Simulation summary

r2SCAN meta-GGA gives AgPb3Zr5 in P63/mcm (remark: metallic, and in good metals electrons carry most of the heat) a B/G of 2.09, a longitudinal wave speed cL of 4.27 km s⁻¹, a vt of 2.31 km s⁻¹, a mean sound velocity vm of 2.57 km s⁻¹, a θD of 272 K and a κ_min of 0.62 W/m·K.
r2SCAN meta-GGA predicts that C3Cr2N6 in R-3c has a B/G of 2.24, a longitudinal wave speed cL of 7.49 km s⁻¹, a vt of 3.96 km s⁻¹, a mean sound velocity vm of 4.42 km s⁻¹, a θD of 591 K and a κ_min of 1.7 W/m·K.
r2SCAN+U predicts that CrFe2O5 in C2/c has a B/G of 2.32, a longitudinal wave speed cL of 8.03 km s⁻¹, a vt of 4.20 km s⁻¹, a mean sound velocity vm of 4.70 km s⁻¹, a θD of 647 K and a κ_min of 2.0 W/m·K.
r2SCAN meta-GGA gives Ba3Ga3Sr in P63/mmc (remark: metallic, and in good metals electrons carry most of the heat) a B/G of 1.84, a longitudinal wave speed cL of 2.83 km s⁻¹, a vt of 1.59 km s⁻¹, a mean sound velocity vm of 1.77 km s⁻¹, a θD of 162 K and a κ_min of 0.31 W/m·K.
r2SCAN meta-GGA gives AgMgSc in P-62m (remark: metallic, and in good metals electrons carry most of the heat) a B/G of 3.48, a longitudinal wave speed cL of 4.49 km s⁻¹, a vt of 2.04 km s⁻¹, a mean sound velocity vm of 2.30 km s⁻¹, a θD of 250 K and a κ_min of 0.63 W/m·K.
r2SCAN+rVV10 gives C2H12ClNNa2O8P2 in P21/m a B/G of 2.15, a longitudinal wave speed cL of 5.03 km s⁻¹, a vt of 2.70 km s⁻¹, a mean sound velocity vm of 3.01 km s⁻¹, a θD of 418 K and a κ_min of 1.3 W/m·K.
r2SCAN meta-GGA gives Nd3Pt4 in R-3 (remark: metallic, and in good metals electrons carry most of the heat) a B/G of 3.77, a longitudinal wave speed cL of 3.39 km s⁻¹, a vt of 1.50 km s⁻¹, a mean sound velocity vm of 1.69 km s⁻¹, a θD of 179 K and a κ_min of 0.45 W/m·K.
r2SCAN meta-GGA gives Ag2MgSSe3Si in Cm a B/G of 3.54, a longitudinal wave speed cL of 4.08 km s⁻¹, a vt of 1.85 km s⁻¹, a mean sound velocity vm of 2.08 km s⁻¹, a θD of 214 K and a κ_min of 0.52 W/m·K.
r2SCAN meta-GGA gives AlBa2Mg3Sn4 in P-4m2 (remark: metallic, and in good metals electrons carry most of the heat) a B/G of 1.89, a longitudinal wave speed cL of 3.82 km s⁻¹, a vt of 2.13 km s⁻¹, a mean sound velocity vm of 2.37 km s⁻¹, a θD of 230 K and a κ_min of 0.48 W/m·K.
r2SCAN meta-GGA gives Al4Pt2V in R-3m (remark: metallic, and in good metals electrons carry most of the heat) a B/G of 1.84, a longitudinal wave speed cL of 5.71 km s⁻¹, a vt of 3.20 km s⁻¹, a mean sound velocity vm of 3.56 km s⁻¹, a θD of 426 K and a κ_min of 1.1 W/m·K.
r2SCAN meta-GGA gives La3Mg3Pd2Pt in P-62m (remark: metallic, and in good metals electrons carry most of the heat) a B/G of 3.04, a longitudinal wave speed cL of 3.70 km s⁻¹, a vt of 1.77 km s⁻¹, a mean sound velocity vm of 1.99 km s⁻¹, a θD of 206 K and a κ_min of 0.49 W/m·K.
r2SCAN meta-GGA predicts that CrNi3Te4 in P-43m (remark: metallic, and in good metals electrons carry most of the heat) has a B/G of 2.10, a longitudinal wave speed cL of 3.26 km s⁻¹, a vt of 1.76 km s⁻¹, a mean sound velocity vm of 1.96 km s⁻¹, a θD of 206 K and a κ_min of 0.47 W/m·K.
r2SCAN meta-GGA predicts that CaMg2Au2Al2 in R-3m (remark: metallic, and in good metals electrons carry most of the heat) has a B/G of 1.72, a longitudinal wave speed cL of 4.29 km s⁻¹, a vt of 2.45 km s⁻¹, a mean sound velocity vm of 2.73 km s⁻¹, a θD of 296 K and a κ_min of 0.68 W/m·K.
r2SCAN+rVV10 predicts that La4SbTe3 in I4/mmm (remark: metallic, and in good metals electrons carry most of the heat) has a B/G of 2.05, a longitudinal wave speed cL of 3.91 km s⁻¹, a vt of 2.13 km s⁻¹, a mean sound velocity vm of 2.37 km s⁻¹, a θD of 218 K and a κ_min of 0.43 W/m·K.
r2SCAN meta-GGA gives Rh2Sc2Zn in C2/c (remark: metallic, and in good metals electrons carry most of the heat) a B/G of 3.74, a longitudinal wave speed cL of 4.72 km s⁻¹, a vt of 2.09 km s⁻¹, a mean sound velocity vm of 2.36 km s⁻¹, a θD of 272 K and a κ_min of 0.74 W/m·K.
r2SCAN meta-GGA predicts that GeNiSiZr2 in C2/m (remark: metallic, and in good metals electrons carry most of the heat) has a B/G of 1.79, a longitudinal wave speed cL of 6.30 km s⁻¹, a vt of 3.57 km s⁻¹, a mean sound velocity vm of 3.97 km s⁻¹, a θD of 465 K and a κ_min of 1.2 W/m·K.
r2SCAN+rVV10 predicts that Ba2Ge2Se5 in Pnma has a B/G of 1.77, a longitudinal wave speed cL of 3.17 km s⁻¹, a vt of 1.80 km s⁻¹, a mean sound velocity vm of 2.00 km s⁻¹, a θD of 193 K and a κ_min of 0.40 W/m·K.
r2SCAN meta-GGA predicts that BaIn2Rh2 in C2/m (remark: metallic, and in good metals electrons carry most of the heat) has a B/G of 2.31, a longitudinal wave speed cL of 3.46 km s⁻¹, a vt of 1.81 km s⁻¹, a mean sound velocity vm of 2.03 km s⁻¹, a θD of 208 K and a κ_min of 0.47 W/m·K.
r2SCAN meta-GGA predicts that N3Y2Zr2 in C2/m (remark: metallic, and in good metals electrons carry most of the heat) has a B/G of 1.50, a longitudinal wave speed cL of 6.97 km s⁻¹, a vt of 4.15 km s⁻¹, a mean sound velocity vm of 4.59 km s⁻¹, a θD of 548 K and a κ_min of 1.4 W/m·K.
r2SCAN meta-GGA predicts that Sr3In3Al in C2/m (remark: metallic, and in good metals electrons carry most of the heat) has a B/G of 2.00, a longitudinal wave speed cL of 3.50 km s⁻¹, a vt of 1.92 km s⁻¹, a mean sound velocity vm of 2.14 km s⁻¹, a θD of 200 K and a κ_min of 0.40 W/m·K.
r2SCAN meta-GGA gives Ti4MnSb2 in I4/mcm (remark: metallic, and in good metals electrons carry most of the heat) a B/G of 1.43, a longitudinal wave speed cL of 5.16 km s⁻¹, a vt of 3.11 km s⁻¹, a mean sound velocity vm of 3.43 km s⁻¹, a θD of 382 K and a κ_min of 0.89 W/m·K.
r2SCAN meta-GGA gives La2Ir4SnSb3 in P-4m2 (remark: metallic, and in good metals electrons carry most of the heat) a B/G of 3.85, a longitudinal wave speed cL of 4.05 km s⁻¹, a vt of 1.78 km s⁻¹, a mean sound velocity vm of 2.01 km s⁻¹, a θD of 214 K and a κ_min of 0.54 W/m·K.
r2SCAN meta-GGA gives ordered Ba0.5Ca0.5Pt in P-6m2 (remark: metallic, and in good metals electrons carry most of the heat) a B/G of 2.77, a longitudinal wave speed cL of 3.22 km s⁻¹, a vt of 1.59 km s⁻¹, a mean sound velocity vm of 1.78 km s⁻¹, a θD of 176 K and a κ_min of 0.39 W/m·K.
r2SCAN+rVV10 predicts that K2P2S6 in Immm has a B/G of 2.35, a longitudinal wave speed cL of 3.44 km s⁻¹, a vt of 1.79 km s⁻¹, a mean sound velocity vm of 2.01 km s⁻¹, a θD of 204 K and a κ_min of 0.46 W/m·K.
r2SCAN+rVV10 gives As2La4SSn in P2/m (remark: metallic, and in good metals electrons carry most of the heat) a B/G of 1.76, a longitudinal wave speed cL of 4.42 km s⁻¹, a vt of 2.51 km s⁻¹, a mean sound velocity vm of 2.79 km s⁻¹, a θD of 268 K and a κ_min of 0.55 W/m·K.
r2SCAN+rVV10 predicts that K2Mn2C12O12·2H2O in P21/c has a B/G of 2.63, a longitudinal wave speed cL of 5.05 km s⁻¹, a vt of 2.54 km s⁻¹, a mean sound velocity vm of 2.85 km s⁻¹, a θD of 383 K and a κ_min of 1.1 W/m·K.
r2SCAN meta-GGA gives AuHf6Sb2 in P-62m (remark: metallic, and in good metals electrons carry most of the heat) a B/G of 2.08, a longitudinal wave speed cL of 4.10 km s⁻¹, a vt of 2.22 km s⁻¹, a mean sound velocity vm of 2.48 km s⁻¹, a θD of 265 K and a κ_min of 0.62 W/m·K.
r2SCAN meta-GGA gives LaPdAl in P-62m (remark: metallic, and in good metals electrons carry most of the heat) a B/G of 2.49, a longitudinal wave speed cL of 4.28 km s⁻¹, a vt of 2.19 km s⁻¹, a mean sound velocity vm of 2.45 km s⁻¹, a θD of 260 K and a κ_min of 0.61 W/m·K.
r2SCAN+rVV10 gives Ge2P2Sr in R-3m a B/G of 1.22, a longitudinal wave speed cL of 5.19 km s⁻¹, a vt of 3.25 km s⁻¹, a mean sound velocity vm of 3.58 km s⁻¹, a θD of 381 K and a κ_min of 0.83 W/m·K.
r2SCAN meta-GGA predicts that Fe4Ti5Zn in P4/mmm (remark: metallic, and in good metals electrons carry most of the heat) has a B/G of 1.70, a longitudinal wave speed cL of 6.38 km s⁻¹, a vt of 3.66 km s⁻¹, a mean sound velocity vm of 4.07 km s⁻¹, a θD of 510 K and a κ_min of 1.4 W/m·K.
r2SCAN+U gives CoO6Sr2U in P21/c a B/G of 2.54, a longitudinal wave speed cL of 5.32 km s⁻¹, a vt of 2.70 km s⁻¹, a mean sound velocity vm of 3.03 km s⁻¹, a θD of 376 K and a κ_min of 1.0 W/m·K.
r2SCAN meta-GGA gives Ag2Al10Sr in Fmmm (remark: metallic, and in good metals electrons carry most of the heat) a B/G of 2.25, a longitudinal wave speed cL of 5.50 km s⁻¹, a vt of 2.91 km s⁻¹, a mean sound velocity vm of 3.25 km s⁻¹, a θD of 368 K and a κ_min of 0.91 W/m·K.